Calculated properties

With scalar-relativistic Hartree-Fock, we obtain for an isolated pair of neutral Na and I atoms (lowest electronic state found, relative to the separate atoms) (remark: not checked against measurements) an interaction energy (1.1 Å apart) of 67.40 eV, an interaction energy (1.2 Å apart) of 45.59 eV, an interaction energy (1.3 Å apart) of 31.72 eV, an interaction energy (1.4 Å apart) of 22.45 eV, an interaction energy (1.5 Å apart) of 15.90 eV and an interaction energy (1.6 Å apart) of 11.04 eV.
With scalar-relativistic Hartree-Fock, we obtain for the isolated neutral K–Zr diatomic system (lowest electronic state found, relative to the separate atoms) (remark: not checked against measurements) an interaction energy (2 Å apart) of 4.938 eV, an interaction energy (2.2 Å apart) of 2.858 eV, an interaction energy (2.4 Å apart) of 1.743 eV, an interaction energy (2.6 Å apart) of 1.084 eV and an interaction energy (2.8 Å apart) of 0.663 eV.
With scalar-relativistic CCSD(T), we obtain for the isolated neutral V–Xe diatomic system (lowest electronic state found, relative to the separate atoms) (remark: not checked against measurements) an interaction energy (2.6 Å apart) of 0.585 eV, an interaction energy (2.8 Å apart) of 0.393 eV and an interaction energy (3 Å apart) of 0.289 eV.
Calculations on the isolated neutral Hg–Tl diatomic system (lowest electronic state found, relative to the separate atoms) with scalar-relativistic CCSD(T) (remark: not checked against measurements) yield an interaction energy (0.45 Å apart) of 8384.3 eV, an interaction energy (0.9 Å apart) of 646.6 eV, an interaction energy (1 Å apart) of 410.5 eV and an interaction energy (1.1 Å apart) of 265.8 eV.